compound  symmetry  system  functional  remark  result
TiVRh  P2/c  biaxially strained by +1.5% in the (001) plane  DFT (PBEsol)  -  volume 14.2 Å³/atom
MgBeSnPbAs4  C2  C2-ordered  DFT (PBEsol)  -  energy relative to the I-4 order -5.639 meV/atom
Na2LaYSe4  P2/m  -  DFT (LDA)  doubtful: it includes the strain energy of another functional's geometry  formation energy -1.71 eV/atom
HgFe  P4/mmm  -  DFT (LDA)  not the ground state; doubtful: it includes the strain energy of another functional's geometry  formation energy 0.40 eV/atom
shandite-type Rh3Pb2S2  -  biaxially strained by +0.8% in the (0001) plane  optB88-vdW  -  calculated band gap 0.00 eV
C2H8FN4O4P  Cc  uniaxial [001] strain of -1.5%  rVV10  doubtful: the cell isn't fully relaxed  electron effective mass 3.31 m_e
Y2InGaAl3As7  Cm  -  evGW0@r2SCAN  -  calculated band gap 1.81 eV
VMoN2  P-6m2  -  DFT (PBEsol)  -  volume 9.1 Å³/atom
Mn3Co5  Pmm2  -  DFT (PBEsol)  -  lattice constant a 2.420 Å; lattice constant b 7.767 Å; lattice constant c 4.250 Å; density 9.552 g/cm³; mean distance to the nearest neighbour 2.380 Å; shortest distance from Co to its first shell of neighbours 2.370 Å
Cr3Fe  Cmcm  -  MEAM (force field)  -  volume 11.9 Å³/atom
CaNi2Al  P4/mmm  -  DFT (r2SCAN)  -  volume 15.2 Å³/atom
FeSbSe  P21/c  biaxially strained by +1.2% in the (001) plane  PET-OMat-S (machine-learned potential)  -  volume 18.4 Å³/atom